| Formula | Symmetry | Case | Functional | Remark | Result |
|---|---|---|---|---|---|
| CaGaAlS4 | C2/c | Sn atom occupying a Ga lattice site (Sn_Ga), 1 in 6 | DFT-r2SCAN | - | lattice parameter a 7.535 Å; unit-cell edge length b 11.35 Å; unit-cell parameter c 7.573 Å; avg. dopant–NN distance (4 neighbors) 2.569 Å; volumetric strain based on volume per atom 1.548 % |
| CoIn3 | P42/mnm | - | DFT (LDA) | doubtful: the average over energy may be far from the value at the Fermi level itself, and can even change the other way | near-Fermi-level density of states (DOS, window half-width ≈ 0.4 eV) 0.479 states/eV per atom |
| ordered Cd0.5Zn0.5O | Cm | neutral Cd-site vacancy (V_Cd) (site 2 of 4), 32-atom cell | BEEF-vdW | doubtful: the moment doesn't fit the electron count, so bands are partly filled on this k-mesh | net spin magnetization integrated over the cell 1.874 Bohr magnetons; maximum atom-resolved spin moment 0.350 Bohr magnetons |
| Zn2Cd2SSeTe2 | Amm2 | - | DFT-PBEsol | - | E_form -0.48 eV per atom |